First-principles data

Crystal; System; Functional; Remark; Result
hfac (hexafluoroacetylacetonate) H-loss step Ir(hfac)(CO)2* → Ir(CF3C(O)CC(CF3)O)(CO)2* + H* on Ir(111) precovered with 7.4 Si per nm²; 1.61 nm² cell, hfac: hexafluoroacetylacetonate; RPBE//rev-vdW-DF2; the surface itself rearranges; "transition-state energy relative to the adsorbed reactant 1.87 eV; apparent activation barrier, referenced to the gas-phase reactant 0.62 eV; transition-state energy relative to that on the clean surface, both referenced to the gas phase -0.32 eV"
the reaction Al(C2H5)I* → Al(C2H5)* + I* on Al/Cu-terminated η2-CuAl(001) (axes b < c < a); -; optB88-vdW//rev-vdW-DF2; "the same calculation in rev-vdW-DF2 missed its lab check; the saddle has no imaginary mode on a rigid slab"; transition-state energy relative to the adsorbed reactant 0.24 eV
the reaction NH3* → NH2* + H* on Rh(211) precovered with 1.7 (MeCp) per nm²; 1.78 nm² cell; RPBE//rev-vdW-DF2; the layer has a lower arrangement that the search missed; "transition-state energy relative to the adsorbed reactant 1.36 eV; activation barrier for the back reaction starting from separately adsorbed products 1.81 eV"
the reaction Mo(C6H6)2* → Mo(cyclo[CCHCHCHCHCH])(C6H6)* + H* on Si-terminated tetragonal MoSi2(112) precovered with 4.8 CH3 per nm²; 1.65 nm² cell; optB88-vdW//rev-vdW-DF2; "the same calculation in rev-vdW-DF2 missed its lab check on clean surfaces' barriers; the barrier may be too high, as the path starts above the reactants' lowest state; the barrier may be too low, as DFT didn't follow the whole path; DFT didn't follow the whole path"; "transition-state energy relative to the adsorbed reactant 1.45 eV; apparent activation barrier, referenced to the gas-phase reactant 0.71 eV"
the reaction CCHCHCHC* → CHCHC* + CHC* on Al-terminated D023-ZrAl3(110); -; optB88-vdW//rev-vdW-DF2; the same calculation in rev-vdW-DF2 missed its lab check; transition-state energy relative to the adsorbed reactant 1.24 eV
reaction Al(iPr-amd)Cl2* → AlCl2* + iPr-amd* on Al/Cu-terminated θ-CuAl2(101); iPr-amd: N,N'-diisopropylacetamidinate; rev-vdW-DF2; this method missed its lab check; "transition-state energy relative to the adsorbed reactant 1.06 eV; apparent activation barrier, referenced to the gas-phase reactant -0.07 eV"
Ru(CH3C(O)CHC(CH2)O)(acac)2* → Ru(acac)2* + CH3C(O)CHC(CH2)O* at the ruthenium (10-11) surface; acac: acetylacetonate; RPBE//rev-vdW-DF2; close to its periodic image, so may depend on the cell's size; transition-state energy relative to the adsorbed reactant 0.94 eV
the reaction MoOCl3* → MoOCl2* + Cl* on Mo(110) precovered with 8.0 Cl per nm²; 1.12 nm² cell; rev-vdW-DF2; "this method missed its lab check on clean surfaces' barriers; the layer rearranges into a higher form than its reference, and a lower one may exist; the barrier may be too high, as the path starts above the reactants' lowest state"; transition-state energy relative to the adsorbed reactant 0.93 eV
the reaction Ta(CH3)3Cl2* → Ta(CH2)(CH3)2Cl2* + H* on Al-terminated Al3Ta(110) precovered with 3.6 CH3CH(CH2)CH3 per nm²; 1.4 nm² cell; rev-vdW-DF2; "this method missed its lab check on clean surfaces' barriers; the layer rearranges into a higher form than its reference, and a lower one may exist"; "transition-state energy relative to the adsorbed reactant 1.58 eV; apparent activation barrier, referenced to the gas-phase reactant 1.13 eV"
reaction Ni(iPr-dad)2* → Ni(iPr-dad)* + iPr-dad* on Al/Ni-terminated NiAl(110) precovered with 0.6 iPr-dad per nm²; 1.64 nm² cell, iPr-dad: 1,4-diisopropyl-1,4-diazabutadiene; optB88-vdW//rev-vdW-DF2; "the same calculation in rev-vdW-DF2 missed its lab check on clean surfaces' barriers; the path may rise further; only an estimate, as no saddle converged"; transition-state energy relative to the adsorbed reactant 1.20 eV
reaction Ni(PF3)* → Ni* + PF3* on Ni-terminated δ-Ni2Si(100) (axes b < a < c) precovered with 8.6 SiCl per nm²; A = 1.05 nm²; rev-vdW-DF2; "this method missed its lab check on clean surfaces' barriers; the layer rearranges into a higher form than its reference, and a lower one may exist; the layer has a lower arrangement that the search missed"; transition-state energy relative to the adsorbed reactant 0.31 eV
dissociation of adsorbed SiHCH3 into SiCH3* and H* on Si-terminated Mo5Si3(110); -; rev-vdW-DF2; this method missed its lab check; transition-state energy relative to the adsorbed reactant 0.33 eV
the reaction CHCHCHC* → C2H2* + CHC* on Si/Ti-terminated C54-TiSi2(131) (axes a < b < c); -; r2SCAN+rVV10//rev-vdW-DF2; the same calculation in rev-vdW-DF2 missed its lab check; transition-state energy relative to the adsorbed reactant 1.94 eV
the reaction SiH2Cl2* → SiHCl2* + H* on Si-terminated NbSi2(10-12) precovered with 7.8 CH3O per nm²; 1.53 nm² cell; r2SCAN+rVV10//rev-vdW-DF2; "the same calculation in rev-vdW-DF2 missed its lab check on clean surfaces' barriers; the surface itself rearranges; an adsorbed state may be short-lived; it may split as it lands; the saddle has no imaginary mode on a rigid slab; the layer rearranges into a higher form than its reference, and a lower one may exist"; transition-state energy relative to the adsorbed reactant 1.50 eV
Ni(CH2CHCH2)2(ads) → Ni(CH2CHCH2)(CH2CHCH)(ads) + H(ads) on Si-terminated NiSi2(111), CH3-precovered at 5.2 nm⁻²; A = 1.15 nm²; r2SCAN+rVV10//rev-vdW-DF2; the same calculation in rev-vdW-DF2 missed its lab check on clean surfaces' barriers; "transition-state energy relative to the adsorbed reactant 1.29 eV; apparent activation barrier, referenced to the gas-phase reactant -0.61 eV; transition-state energy relative to that on the clean surface, both referenced to the gas phase 1.18 eV"
the reaction SiH2I2* → SiHI2* + H* on Ni/Si-terminated NiSi(111) precovered with 8.6 CO per nm²; 1.16 nm² cell; r2SCAN+rVV10//rev-vdW-DF2; "the same calculation in rev-vdW-DF2 missed its lab check on clean surfaces' barriers; the surface itself rearranges; it may split as it lands; the layer rearranges into a higher form than its reference, and a lower one may exist; the barrier may be too low, as DFT didn't follow the whole path"; transition-state energy relative to the adsorbed reactant 1.99 eV